1. amorphous ternary oxide containing gallium and zinc in a mole ratio of 2 to 1, Ga atom (bonded to 5 O at 1.83 to 2.18 Å), defect-free, quenched sample 5: LAK on r2SCAN geometries (remark: such values missed their lab check; a learned potential made the glass; the sign means little, as η is near 1) quadrupole interaction constant C_Q of the ⁷¹Ga nucleus 18.7 MHz
2. amorphous Ga2O3 (a-Ga2O3), Ga atom (bonded to 4 O at 1.83 to 1.86 Å), defect-free, quenched sample 7: r2SCAN with semicore states (remark: such values missed their lab check; a learned potential made the glass) quadrupole interaction constant C_Q of the ⁷¹Ga nucleus 15.8 MHz
3. amorphous ternary oxide containing indium and gallium in a mole ratio of 1 to 2, Ga atom (bonded to 5 O at 1.87 to 2.06 Å), defect-free, quenched sample 5: r2SCAN with semicore states (remark: such values missed their lab check; a learned potential made the glass) quadrupole interaction constant C_Q of the ⁷¹Ga nucleus -11.7 MHz
4. amorphous In-Ga oxide (In:Ga = 1:1), Ga atom (neighbours O at 1.95, 1.95, 1.97 and 1.97 Å; H at 1.55 Å; nearest metal In at 2.82 Å; 1.55 Å from the defect) at interstitial H (charge -1; as H on metal; nearest metals Ga at 1.5 Å, In at 2.0 Å, In at 2.8 Å, Ga at 3.1 Å and In at 3.5 Å): HSE06 on r2SCAN geometries (remark: such values missed their lab check; a learned potential made the glass; usually not the lowest form at this charge) quadrupole interaction constant C_Q of the ⁷¹Ga nucleus -30.9 MHz, η (EFG) 0.63
5. amorphous In-Ga oxide (In:Ga = 2:1), Ga atom (bonded to 6 O; 3.64 Å from the defect) at an O vacancy holding two H (charge 0; as two H on metals; the missing O was bonded to 2 In and 2 Ga; nearest metals In at 1.9 Å, Ga at 2.1 Å, In at 2.1 Å, Ga at 2.9 Å and Ga at 3.4 Å): LAK on r2SCAN geometries (remark: such values missed their lab check; a learned potential made the glass; includes a lasting rearrangement of the glass) quadrupole interaction constant C_Q of the ⁷¹Ga nucleus 24.3 MHz
6. a-InGaZnO (In:Ga:Zn = 1:3:2), Ga atom (bonded to 4 O at 1.83 to 1.89 Å) (the higher in coupling of 2 such), defect-free, quenched sample 8: r2SCAN with semicore states (remark: such values missed their lab check; a learned potential made the glass) quadrupole interaction constant C_Q of the ⁷¹Ga nucleus 14.4 MHz
7. amorphous ternary oxide containing gallium and zinc in a mole ratio of 1 to 1, Ga atom (bonded to 4 O at 1.78 to 1.92 Å), defect-free, quenched sample 6: r2SCAN with semicore states (remark: such values missed their lab check; a learned potential made the glass) quadrupole interaction constant C_Q of the ⁷¹Ga nucleus 29.9 MHz
8. amorphous ternary oxide containing gallium and zinc in a mole ratio of 1 to 2, Ga atom (with a share of the trapped electrons; neighbours O at 1.89, 1.96 and 1.97 Å; nearest metal Zn at 2.41 Å; 5.71 Å from the defect) at interstitial H (charge -1; as a hydroxyl; nearest metals Zn at 2.2 Å, Zn at 2.4 Å, Zn at 2.4 Å, Zn at 2.5 Å and Zn at 2.6 Å): r2SCAN (remark: such values missed their lab check; a learned potential made the glass; metals trap two of the electrons, and in HSE06 such forms are almost never as stable as charge +1; includes a lasting rearrangement of the glass) quadrupole interaction constant C_Q of the ⁷¹Ga nucleus -29.0 MHz, η (EFG) 0.51
9. amorphous ternary oxide containing indium and gallium in a mole ratio of 1 to 5, Ga atom (bonded to 4 O at 1.84 to 1.88 Å) (the lower in coupling of 2 such), defect-free, quenched sample 8: r2SCAN with semicore states (remark: such values missed their lab check; a learned potential made the glass) quadrupole interaction constant C_Q of the ⁷¹Ga nucleus -17.4 MHz
10. amorphous Ga-Zn oxide (Ga:Zn = 1:5), Ga atom (bonded to 4 O; 3.14 Å from the defect) at an O vacancy (charge +2; the missing O was bonded to 1 Ga and 2 Zn; nearest metals Zn at 2.0 Å, Zn at 2.7 Å, Ga at 2.7 Å, Zn at 2.8 Å and Zn at 3.0 Å): r2SCAN (remark: such values missed their lab check; a learned potential made the glass; includes a lasting rearrangement of the glass) quadrupole interaction constant C_Q of the ⁷¹Ga nucleus 14.9 MHz, η (EFG) 0.27
11. a-InGaZnO (In:Ga:Zn = 1:1:4), Ga atom (bonded to 4 O at 1.81 to 1.87 Å), defect-free, quenched sample 5: r2SCAN with semicore states (remark: such values missed their lab check; a learned potential made the glass) quadrupole interaction constant C_Q of the ⁷¹Ga nucleus 19.0 MHz
12. amorphous In-Ga-Zn oxide (In:Ga:Zn = 5:1:3), Ga atom (bonded to 4 O; 2.49 Å from the defect) at interstitial H (charge +1; as a hydroxyl; nearest metals Ga at 2.5 Å, In at 2.6 Å, In at 2.6 Å, In at 2.9 Å and In at 3.1 Å): LAK on r2SCAN geometries (remark: such values missed their lab check; a learned potential made the glass; the sign means little, as η is near 1) quadrupole interaction constant C_Q of the ⁷¹Ga nucleus 19.6 MHz
13. amorphous In-Ga-Zn oxide (In:Ga:Zn = 5:1:6), Ga atom (bonded to 4 O; 2.77 Å from the defect) at interstitial H (charge -1; as a hydroxyl; nearest metals Zn at 2.6 Å, In at 2.7 Å, Ga at 2.8 Å, In at 2.9 Å and In at 2.9 Å): r2SCAN (remark: such values missed their lab check; a learned potential made the glass; it may ionize in a larger cell; metals trap two of the electrons, and in HSE06 such forms are almost never as stable as charge +1) quadrupole interaction constant C_Q of the ⁷¹Ga nucleus 13.7 MHz, η (EFG) 0.76
14. amorphous ternary oxide containing gallium and zinc in a mole ratio of 5 to 1, Ga atom (bonded to 5 O; 3.62 Å from the defect) at an O vacancy holding one H (charge +1; as H on metal; the missing O was bonded to 3 Ga; nearest metals Ga at 1.6 Å, Ga at 1.9 Å, Ga at 3.0 Å, Ga at 3.2 Å and Ga at 3.6 Å): HSE06 on r2SCAN geometries (remark: such values missed their lab check; a learned potential made the glass; includes a lasting rearrangement of the glass) quadrupole interaction constant C_Q of the ⁷¹Ga nucleus -14.1 MHz
15. a-InGaZnO (In:Ga:Zn = 1:4:1), Ga atom (bonded to 5 O; 3.92 Å from the defect) at an O vacancy holding one H (charge +1; as H on metal; the missing O was bonded to 2 Ga; nearest metals Ga at 1.8 Å, Ga at 2.4 Å, Zn at 2.7 Å, Ga at 2.9 Å and Zn at 3.0 Å): LAK on r2SCAN geometries (remark: such values missed their lab check; a learned potential made the glass; the sign means little, as η is near 1) quadrupole interaction constant C_Q of the ⁷¹Ga nucleus 20.5 MHz
16. a-InGaZnO (In:Ga:Zn = 1:2:1), Ga atom (bonded to 4 O; to 5 O without the defect; 4.00 Å from the defect) at an O vacancy holding one H (charge -1; as H on metal; the missing O was bonded to 2 Ga and 1 Zn; nearest metals Ga at 1.4 Å, Ga at 2.1 Å, Zn at 2.6 Å, Ga at 2.9 Å and Ga at 3.1 Å): LAK on r2SCAN geometries (remark: such values missed their lab check; a learned potential made the glass; it may ionize in a larger cell; metals trap two of the electrons, and in HSE06 such forms are almost never as stable as charge +1) quadrupole interaction constant C_Q of the ⁷¹Ga nucleus 15.2 MHz